Task: estimate the DFT (r2SCAN) result for the (103) surface of Ag2CdZn in P4/mmm.
Answer: work function Φ 4.37 eV

Task: estimate the RPBE result for the (103) surface of WGe2 in Pnma.
Answer: work function Φ 4.41 eV

Q: What does DFT (r2SCAN) give for the (011) AlReSc surface in Imma?
A: The work function Φ is 3.55 eV.

Task: estimate the DFT (r2SCAN) result for the (130) NiHf3C surface in Cmcm (spin polarisation off).
Answer: work function Φ 3.93 eV

Task: estimate the DFT (r2SCAN) result for the (110) surface of Sc4TiCo5 in P4/mmm.
Answer: work function Φ 4.12 eV

Task: estimate the DFT (r2SCAN) result for the (001) surface of Gd3Pt4Zn4 in Immm.
Answer: work function Φ 4.13 eV

Q: What does DFT (r2SCAN) give for the (211) cobalt monoboride surface in Pnma (spin polarisation off)?
A: The work function Φ is 5.09 eV.

Q: What does DFT (r2SCAN) give for the (101) surface of PrPdSn in Pnma?
A: The work function Φ is 2.98 eV.